According to PBEsol ΔSCF on r2SCAN geometries, F on O's site next to interstitial H in cubic Sc2O3 (Ia-3) (charge 0, atom: Sc with 1 H at 1.97 Å, 5 O at 2.05 to 2.20 Å and 1 F at 2.47 Å, 2.0 Å from the defect) (remark: such values missed their lab check, which had only other elements) has a core-level Sc 2p binding-energy shift (relative to the same site in the perfect crystal) of -0.28 eV and a core-level Sc 2p binding-energy shift (relative to the mean over Sc's sites in the perfect crystal) of -0.30 eV.